Relaxed structures from a DFT study of an ordered alloy with C on 1 of 8 P sites in InP (F-43m); neutral In8P7C cell of symmetry F-43m, in shear on (111) along [11-2]

They can include metastable forms, forms that only their symmetry keeps from distorting, and reference structures, such as a clean host or a free molecule. Many lattices were held, and may come from another functional.

The crystal with its guest (In8P7C), relaxed in RPBE with its shear strain held at 37.62% and its other strains free:
{"group": "Cm", "cell": {"a": 13.324, "b": 8.775, "c": 9.21, "beta": 133.3}, "sites": [["C", "2a", 0.2507, 0, 0.3872], ["In", "2a", 0.018, 0.5, 0.0312], ["In", "2a", 0.0426, 0, 0.0598], ["In", "2a", 0.4599, 0, 0.4761], ["In", "2a", 0.4826, 0.5, 0.4949], ["In", "4b", 0.2498, 0.2593, 0.9867], ["In", "4b", 0.2505, 0.2204, 0.5104], ["P", "2a", 0.2488, 0.5, 0.8278], ["P", "2a", 0.2493, 0, 0.8491], ["P", "2a", 0.2497, 0.5, 0.4064], ["P", "4b", 0.0093, 0.2498, 0.8791], ["P", "4b", 0.4896, 0.2502, 0.3575]]}

The crystal with its guest (In8P7C), relaxed in RPBE with its shear strain held at 36.75% and its other strains free:
{"group": "Cm", "cell": {"a": 13.347, "b": 8.776, "c": 9.265, "beta": 133.61}, "sites": [["C", "2a", 0.2506, 0, 0.3866], ["In", "2a", 0.0169, 0.5, 0.0295], ["In", "2a", 0.0419, 0, 0.0589], ["In", "2a", 0.4601, 0, 0.4758], ["In", "2a", 0.4835, 0.5, 0.4951], ["In", "4b", 0.2498, 0.2594, 0.9874], ["In", "4b", 0.2506, 0.2208, 0.509], ["P", "2a", 0.2489, 0.5, 0.8298], ["P", "2a", 0.2494, 0, 0.8516], ["P", "2a", 0.2498, 0.5, 0.4044], ["P", "4b", 0.0087, 0.2498, 0.8789], ["P", "4b", 0.4904, 0.2502, 0.3588]]}

The crystal with its guest (In8P7C), relaxed in RPBE with its shear strain held at 35% and its other strains free:
{"group": "Cm", "cell": {"a": 13.396, "b": 8.779, "c": 9.375, "beta": 134.26}, "sites": [["C", "2a", 0.2501, 0, 0.3845], ["In", "2a", 0.0141, 0.5, 0.025], ["In", "2a", 0.0397, 0, 0.056], ["In", "2a", 0.4607, 0, 0.4761], ["In", "2a", 0.4861, 0.5, 0.4968], ["In", "4b", 0.25, 0.26, 0.9899], ["In", "4b", 0.2502, 0.2218, 0.5051], ["P", "2a", 0.2498, 0.5, 0.3996], ["P", "2a", 0.2498, 0, 0.8579], ["P", "2a", 0.25, 0.5, 0.8348], ["P", "4b", 0.0074, 0.2497, 0.8778], ["P", "4b", 0.4922, 0.2499, 0.3619]]}
